DFT results

Cr3Si-type SnMo3, (110) top surface, current along [001], single crystal with fully diffuse surfaces by r²SCAN + a Boltzmann size-effect model (remark: not checked against measurements; its bulk resistivity comes from a calculation that missed its lab check) => thin-film resistivity at 295 K and 5 nm thickness 27.1 μΩ cm, thin-film resistivity at 295 K and 10 nm thickness 22.3 μΩ cm, thin-film resistivity at 295 K and 20 nm thickness 19.8 μΩ cm
AlMgSi (Pnma), (101) top surface, current along [010], single crystal with fully diffuse surfaces by r²SCAN + a Boltzmann size-effect model (remark: not checked against measurements; its bulk resistivity comes from a calculation that missed its lab check) => thin-film resistivity at 295 K and 5 nm thickness 16.0 μΩ cm, thin-film resistivity at 295 K and 10 nm thickness 12.3 μΩ cm, thin-film resistivity at 295 K and 20 nm thickness 10.2 μΩ cm
L12 Sn3La (Pm-3m), (111) top surface, current in that plane and perpendicular to [10-1], single crystal with fully diffuse surfaces by r²SCAN + a Boltzmann size-effect model (remark: not checked against measurements; its bulk resistivity comes from a calculation that missed its lab check; the lattice has imaginary phonons at 295 K in one or more functionals) => thin-film resistivity at 295 K and 5 nm thickness 35.2 μΩ cm, thin-film resistivity at 295 K and 10 nm thickness 30.9 μΩ cm, thin-film resistivity at 295 K and 20 nm thickness 28.8 μΩ cm
L12-ordered Au3Cu, averaged over orientations, single crystal with fully diffuse surfaces by RPBE + a Boltzmann size-effect model (remark: not checked against measurements; its bulk resistivity comes from a calculation that missed its lab check) => thin-film resistivity at 295 K and 5 nm thickness 14.5 μΩ cm, thin-film resistivity at 295 K and 10 nm thickness 10.1 μΩ cm, thin-film resistivity at 295 K and 20 nm thickness 7.73 μΩ cm, thin-film resistivity at 295 K and 50 nm thickness 6.17 μΩ cm
CaNi2Si (P63/mmc), (11-20) top surface, current along [1-100], single crystal with fully diffuse surfaces by r²SCAN + a Boltzmann size-effect model (remark: not checked against measurements; its bulk resistivity comes from a calculation that missed its lab check) => thin-film resistivity at 295 K and 5 nm thickness 15.2 μΩ cm, thin-film resistivity at 295 K and 10 nm thickness 12.0 μΩ cm, thin-film resistivity at 295 K and 20 nm thickness 10.2 μΩ cm
ZrAu3 (Pmmn), averaged over orientations, single crystal with fully diffuse surfaces, with the a axis shorter than b by PBEsol + a Boltzmann size-effect model (remark: not checked against measurements; its bulk resistivity comes from a calculation that missed its lab check) => thin-film resistivity at 295 K and 5 nm thickness 44.3 μΩ cm, thin-film resistivity at 295 K and 10 nm thickness 36.2 μΩ cm, thin-film resistivity at 295 K and 20 nm thickness 32.1 μΩ cm, thin-film resistivity at 295 K and 50 nm thickness 29.8 μΩ cm
GaPtLi2 (F-43m), averaged over orientations, single crystal with fully diffuse surfaces by r²SCAN + SOC + a Boltzmann size-effect model (remark: not checked against measurements; its bulk resistivity comes from a calculation that missed its lab check) => thin-film resistivity at 295 K and 5 nm thickness 17.4 μΩ cm, thin-film resistivity at 295 K and 10 nm thickness 13.3 μΩ cm, thin-film resistivity at 295 K and 20 nm thickness 11.1 μΩ cm, thin-film resistivity at 295 K and 50 nm thickness 9.78 μΩ cm
Al3Ni5 (Cmmm), averaged over orientations, single crystal with fully diffuse surfaces, with the a axis shorter than b by PBEsol + a Boltzmann size-effect model (remark: not checked against measurements; its bulk resistivity comes from a calculation that missed its lab check) => thin-film resistivity at 295 K and 5 nm thickness 26.3 μΩ cm, thin-film resistivity at 295 K and 10 nm thickness 20.1 μΩ cm, thin-film resistivity at 295 K and 20 nm thickness 16.8 μΩ cm, thin-film resistivity at 295 K and 50 nm thickness 14.8 μΩ cm
MoAl5 (R-3c), (0001) top surface, current in that plane and perpendicular to [11-20], single crystal with fully diffuse surfaces by r²SCAN + a Boltzmann size-effect model (remark: not checked against measurements; its bulk resistivity comes from a calculation that missed its lab check) => thin-film resistivity at 295 K and 5 nm thickness 47.6 μΩ cm, thin-film resistivity at 295 K and 10 nm thickness 34.4 μΩ cm, thin-film resistivity at 295 K and 20 nm thickness 27.3 μΩ cm
AgAuZn2 (Fm-3m), (001) top surface, current in that plane and perpendicular to [110], single crystal with fully diffuse surfaces by r²SCAN + a Boltzmann size-effect model (remark: not checked against measurements; its bulk resistivity comes from a calculation that missed its lab check) => thin-film resistivity at 295 K and 5 nm thickness 15.6 μΩ cm, thin-film resistivity at 295 K and 10 nm thickness 11.3 μΩ cm, thin-film resistivity at 295 K and 20 nm thickness 8.87 μΩ cm
Li2PtIn (F-43m), averaged over orientations, single crystal with fully diffuse surfaces by r²SCAN + a Boltzmann size-effect model (remark: not checked against measurements; its bulk resistivity comes from a calculation that missed its lab check) => thin-film resistivity at 295 K and 5 nm thickness 17.7 μΩ cm, thin-film resistivity at 295 K and 10 nm thickness 13.3 μΩ cm, thin-film resistivity at 295 K and 20 nm thickness 11.0 μΩ cm, thin-film resistivity at 295 K and 50 nm thickness 9.63 μΩ cm
Ru2YSi2 (I4/mmm), (101) top surface, current along [010], single crystal with fully diffuse surfaces by r²SCAN + a Boltzmann size-effect model (remark: not checked against measurements; its bulk resistivity comes from a calculation that missed its lab check) => thin-film resistivity at 295 K and 5 nm thickness 39.0 μΩ cm, thin-film resistivity at 295 K and 10 nm thickness 28.6 μΩ cm, thin-film resistivity at 295 K and 20 nm thickness 23.2 μΩ cm
L12 Rh3Zr (Pm-3m), averaged over orientations, single crystal with fully diffuse surfaces by r²SCAN + SOC + a Boltzmann size-effect model (remark: not checked against measurements; its bulk resistivity comes from a calculation that missed its lab check) => thin-film resistivity at 295 K and 5 nm thickness 19.8 μΩ cm, thin-film resistivity at 295 K and 10 nm thickness 15.9 μΩ cm, thin-film resistivity at 295 K and 20 nm thickness 13.9 μΩ cm, thin-film resistivity at 295 K and 50 nm thickness 12.7 μΩ cm
AuIn2 (Fm-3m), averaged over orientations, single crystal with fully diffuse surfaces by r²SCAN + SOC + a Boltzmann size-effect model (remark: not checked against measurements; its bulk resistivity comes from a calculation that missed its lab check) => thin-film resistivity at 295 K and 5 nm thickness 19.4 μΩ cm, thin-film resistivity at 295 K and 10 nm thickness 14.2 μΩ cm, thin-film resistivity at 295 K and 20 nm thickness 11.3 μΩ cm, thin-film resistivity at 295 K and 50 nm thickness 9.58 μΩ cm
Al3Os2 (I4/mmm), averaged over orientations, single crystal with fully diffuse surfaces by r²SCAN + a Boltzmann size-effect model (remark: not checked against measurements; its bulk resistivity comes from a calculation that missed its lab check) => thin-film resistivity at 295 K and 5 nm thickness 43.3 μΩ cm, thin-film resistivity at 295 K and 10 nm thickness 32.2 μΩ cm, thin-film resistivity at 295 K and 20 nm thickness 26.2 μΩ cm, thin-film resistivity at 295 K and 50 nm thickness 22.6 μΩ cm
CrB-type AlHf (Cmcm), (001) top surface, current along [100], single crystal with fully diffuse surfaces by r²SCAN + a Boltzmann size-effect model (remark: not checked against measurements; its bulk resistivity comes from a calculation that missed its lab check) => thin-film resistivity at 295 K and 5 nm thickness 18.2 μΩ cm, thin-film resistivity at 295 K and 10 nm thickness 16.0 μΩ cm, thin-film resistivity at 295 K and 20 nm thickness 15.0 μΩ cm
Cr3Si-type Mo3Si, (111) top surface, current along [10-1], single crystal with fully diffuse surfaces by r²SCAN + a Boltzmann size-effect model (remark: not checked against measurements; its bulk resistivity comes from a calculation that missed its lab check) => thin-film resistivity at 295 K and 5 nm thickness 21.3 μΩ cm, thin-film resistivity at 295 K and 10 nm thickness 17.2 μΩ cm, thin-film resistivity at 295 K and 20 nm thickness 15.0 μΩ cm
δ-WC, averaged over orientations, single crystal with fully diffuse surfaces by r²SCAN + a Boltzmann size-effect model (remark: not checked against measurements; its bulk resistivity comes from a calculation that missed its lab check) => thin-film resistivity at 295 K and 5 nm thickness 38.4 μΩ cm, thin-film resistivity at 295 K and 10 nm thickness 26.5 μΩ cm, thin-film resistivity at 295 K and 20 nm thickness 19.7 μΩ cm, thin-film resistivity at 295 K and 50 nm thickness 15.4 μΩ cm
LiIrGa2 (Fm-3m), averaged over orientations, single crystal with fully diffuse surfaces by PBEsol + a Boltzmann size-effect model (remark: not checked against measurements; its bulk resistivity comes from a calculation that missed its lab check) => thin-film resistivity at 295 K and 5 nm thickness 24.6 μΩ cm, thin-film resistivity at 295 K and 10 nm thickness 20.5 μΩ cm, thin-film resistivity at 295 K and 20 nm thickness 18.5 μΩ cm, thin-film resistivity at 295 K and 50 nm thickness 17.4 μΩ cm
φ-In2Ag (I4/mcm), (101) top surface, current along [11-1], single crystal with fully diffuse surfaces by r²SCAN + a Boltzmann size-effect model (remark: not checked against measurements; its bulk resistivity comes from a calculation that missed its lab check) => thin-film resistivity at 295 K and 5 nm thickness 20.9 μΩ cm, thin-film resistivity at 295 K and 10 nm thickness 16.9 μΩ cm, thin-film resistivity at 295 K and 20 nm thickness 14.8 μΩ cm
AuCu3-type Pd3Sc, (111) top surface, current in that plane and perpendicular to [10-1], single crystal with fully diffuse surfaces by r²SCAN + a Boltzmann size-effect model (remark: not checked against measurements; its bulk resistivity comes from a calculation that missed its lab check) => thin-film resistivity at 295 K and 5 nm thickness 30.7 μΩ cm, thin-film resistivity at 295 K and 10 nm thickness 21.7 μΩ cm, thin-film resistivity at 295 K and 20 nm thickness 16.5 μΩ cm
Mo3Al8 (C2/m), (100) top surface, current along [010], single crystal with fully diffuse surfaces by r²SCAN + a Boltzmann size-effect model (remark: not checked against measurements; its bulk resistivity comes from a calculation that missed its lab check; it has a gap in HSE06, so may be no metal) => thin-film resistivity at 295 K and 5 nm thickness 1390 μΩ cm, thin-film resistivity at 295 K and 10 nm thickness 962 μΩ cm, thin-film resistivity at 295 K and 20 nm thickness 702 μΩ cm
InMgLi2 (Fm-3m), (110) top surface, current along [1-10], single crystal with fully diffuse surfaces by r²SCAN + a Boltzmann size-effect model (remark: not checked against measurements; its bulk resistivity comes from a calculation that missed its lab check) => thin-film resistivity at 295 K and 5 nm thickness 20.1 μΩ cm, thin-film resistivity at 295 K and 10 nm thickness 14.8 μΩ cm, thin-film resistivity at 295 K and 20 nm thickness 11.8 μΩ cm
NbS (P-6m2), (0001) top surface, current in that plane and perpendicular to [11-20], single crystal with fully diffuse surfaces by r²SCAN + a Boltzmann size-effect model (remark: not checked against measurements; its bulk resistivity comes from a calculation that missed its lab check) => thin-film resistivity at 295 K and 5 nm thickness 34.5 μΩ cm, thin-film resistivity at 295 K and 10 nm thickness 28.7 μΩ cm, thin-film resistivity at 295 K and 20 nm thickness 25.8 μΩ cm